DFT results

Crystal & Space group & Case & Method & Remark & Result \\
\hline
clean Si(100)-p(2×2) with buckled dimers & - & O atom (bonded to C, and to Si of the surface; O-C 1.20 Å, O-surface Si 1.95 Å) of intact adsorbed Cr(CO)6, coverage = 0.85/nm2 & r²SCAN ΔSCF on r²SCAN+rVV10 geometries & not checked against measurements; less sure, as electrons probably drifted into a level that the hole pulls down & O 1s binding energy shift relative to O bonded to C in gas-phase Cr(CO)$_6$ -1.11 eV; screening contribution to the O 1s binding energy shift with respect to O bound to C in gaseous Cr(CO)$_6$ -1.95 eV \\
bare CoSi2(111), ending in a Si-Co-Si trilayer & - & etch step CCl4(g) → CCl3 (near the surface, with no covalent bond to it) + Cl (on 1 Co and 1 Si) (CCl4 breaking its C-Cl bond), 1.10 nm² cell & rev-vdW-DF2//r²SCAN+rVV10 & not checked against measurements & pre-reaction adsorption energy, negative for a bound state -0.37 eV \\
amorphous MoO$_3$ with 4.1 × 10¹⁴ OH/cm² (model of Mo native oxide) & - & reaction O-[C3H9Si]* + Hf(NMe2)4 → O-Hf(NMe2)3* + [C3H9Si]NMe2 (Hf(NMe2)4 = tetrakis(dimethylamido)hafnium) at a full inhibitor layer of (dimethylamino)trimethylsilane (bound by SiMe3(NMe2) + H* → SiC3H9* + C2H7N; 2.7 per nm²), less one molecule per cell,, 1.46 nm² supercell & optB88-vdW//r²SCAN+rVV10 & not checked against measurements; a structure isn't fully relaxed; may be too low, as electrons probably enter the slab's coarsely sampled conduction band; one patch of a glass that a learned potential made & net reaction energy with reactants and products at infinite separation -0.39 eV \\
amorphous Si3N4 with 4.3 NH2 and 4.3 NH per nm², carrying the product of Ru(dmbd)(CO)3 → Ru(dmbd)(CO)2* + CO & - & reaction Ru(dmbd)(CO)2* + H2 → RuH(CO)2(dmbd·H)*, 1.16 nm² supercell & r²SCAN+rVV10 & one patch of a glass that a learned potential made; the slab has a lower form & H–C separation at the saddle point for the bond that forms 1.68 angstrom; Ru–H separation at the saddle point for the bond that forms 1.65 angstrom; interatomic H–H distance at the TS for a bond that breaks 1.07 angstrom; lower bound on the saddle-point imaginary frequency 848 cm⁻¹ \\
the gas-phase reaction CH3CHCCCH2 → CH3CCCCH + H2 & - & - & ωB97M-V//PBE0-D3(BJ) & not checked against measurements & ΔH_298K of reaction 135.1 kJ/mol \\
cubic Y$_2$O$_3$ & No. 206 & F$_{\mathrm{i}}$ & HSE06 & a lower state may be missing; a further charge may be stable; this method missed its lab check & minimum stable charge q$_{min}$ -1 e \\
5-layer stack of BN in Ab Ca Ab Ca Ab stacking & - & stacking listed bottom to top, anions in uppercase & HSE06 on r²SCAN+rVV10 geometries & not checked against measurements & M-valley conduction band edge E$_c$ relative to the vacuum level on the upper side -0.853 eV; layer 1 character of the conduction-band minimum (bottom layer = 1) 7 %; layer 2 character of the conduction-band minimum (bottom layer = 1) 20 %; layer 3 character of the conduction-band minimum (bottom layer = 1) 45 %; layer 4 character of the conduction-band minimum (bottom layer = 1) 20 %; layer 5 character of the conduction-band minimum (bottom layer = 1) 7 % \\
non-crystalline In–Ga–Zn oxide with [In]:[Ga]:[Zn] = 5:1:3 & - & O atom (neighbours Ga at 1.90 Å (which has 5 O), Zn at 2.16 Å (4 O), In at 2.16 Å (5 O), Zn at 2.17 Å (5 O); 2.49 Å from the defect) at an O vacancy (charge +2; the missing O was bonded to 3 In and 1 Ga; nearest metals In at 2.3 Å, In at 2.3 Å, Ga at 2.5 Å, In at 2.6 Å and In at 3.4 Å) & r²SCAN with a full core hole & such values missed their lab check; a learned potential made the glass & O K-edge XAS onset shift vs. the same atom in the defect-free structure -0.11 eV; change in oxygen K-edge X-ray absorption centroid energy from that of the same atom without the defect -0.38 eV \\
dehydrated amorphous SiO$_2$ with strained, exposed Si and a free OH density of 1.4 nm⁻² & - & band of the antisymmetric Hf-Cl stretch of Cl bonded to Hf (2 modes per cell) at the reacting site after the step O-H* + HfCl4 → O-HfCl3* + HCl, cell area 1.5 nm² & PBEsol & not checked against measurements; one small patch, and a learned potential made the glass; the product may have lower forms & infrared band strength per cell for out-of-plane polarisation 45 km/mol \\
low-density amorphous InGaZnO$_4$ (5.53 g/cm³) & - & In atom (bonded to 5 O; 3.53 Å from the defect) at interstitial H (charge -1; as a hydroxyl; nearest metals In at 2.6 Å, Ga at 2.6 Å, Ga at 3.1 Å, In at 3.3 Å and Ga at 3.4 Å) & HSE06 on r²SCAN geometries & such values missed their lab check, which had only other elements; a learned potential made the glass; metals trap two of the electrons, and in HSE06 such forms are almost never as stable as charge +1 & ¹¹⁵In NQCC (C_Q) 245 MHz \\
gaseous Rh(CO)(CNMe)⁻ & - & singlet, anion of: carbonyl(methyl isocyanide)rhodium & ωB97X-D3(BJ) & - & shortest Rh–C bond length (central atom to ligand) 1.808 angstrom; longest Rh(center)–C(ligand) distance 1.837 angstrom; bond angle ∠(C–Rh–C) 119 deg \\
the 180° domain wall on (110) in polar orthorhombic (Pca21) Zr0.75Hf0.25O2 & - & with the tetragonal pattern reversed and the polar layers in register, cations ordered with one Hf in each 12-atom cell & HSE06 on r²SCAN+rVV10 geometries & not checked against measurements & computed energy gap (of a single domain, on the supercell's k-mesh) 5.60 eV; computed energy gap (with the walls, on the supercell's k-mesh) 5.61 eV; upward shift of the valence band top from its single-domain position -0.02 eV; change in conduction band minimum from the single-domain value -0.01 eV \\
monoclinic HfO$_2$ & No. 14 & Ca$_{\mathrm{Hf}}$-H$_{\mathrm{i}}$, charge -1, C1 symmetry, local vibrational mode: the 2nd highest of 3, a bend or wag of H across its bond to O & PBEsol at r²SCAN's lattice & - & harmonic frequency ω 1285 cm⁻¹ \\
monoclinic ZrO$_2$ (P21/c) alloyed with Y and Ta at 6.25% and 6.25% of the metal sites, respectively & - & epitaxially strained to the (001) plane of the polar phase at -2% biaxial strain, in its own lowest-energy orientation, single Zr$_{28}$Y$_2$Ta$_2$O$_{64}$ SQS & HSE06 on r²SCAN+rVV10 geometries & not checked against measurements & offset of the highest occupied level from that of the polar Pca2_1 film, aligned at the anions -0.11 eV; CBM position referenced to the CBM of the polar Pca21 film, using anion alignment -0.19 eV \\
bare TiN(100) & - & reaction RuO4 → RuO3* + O* at a full inhibitor layer of benzotriazole (bound by benzotriazole → C6H4N3* + ½ H2; 5.0 per nm²), less one molecule per cell,, 1.78 nm² cell, gas at 10 Pa & transition-state theory on optB88-vdW//r²SCAN+rVV10 & not checked against measurements; from a constrained structure, not a true saddle; the adsorbed precursor is ionized, so this holds only at about one per cell; the rate leaves out the wait in a deeper state, so may be far too fast; the top may be a constrained point on the way into the layer; with estimated vibrations & base-10 logarithm of the per-site net rate in s⁻¹ at 150 °C, assuming no competing reactions -3.8; base-10 logarithm of the per-site net rate in s⁻¹ at 250 °C, assuming no competing reactions -3.0; base-10 logarithm of the per-site net rate in s⁻¹ at 350 °C, assuming no competing reactions -2.4 \\
non-crystalline In–Ga–Zn oxide with [In]:[Ga]:[Zn] = 4:1:1 & - & O atom (neighbours Ga at 1.87 Å (which has 5 O), In at 2.08 Å (6 O), In at 2.14 Å (5 O); 2.56 Å from the defect) at an O vacancy (charge 0; the missing O was bonded to 3 In and 1 Zn; nearest metals In at 1.7 Å, In at 2.1 Å, Zn at 2.3 Å, In at 2.4 Å and Zn at 3.3 Å) & LAK ΔSCF on r²SCAN geometries & not checked against measurements; a learned potential made the glass; it may ionize in a larger cell & oxygen 1s core-level binding energy minus its mean value in the film without defects 0.27 eV \\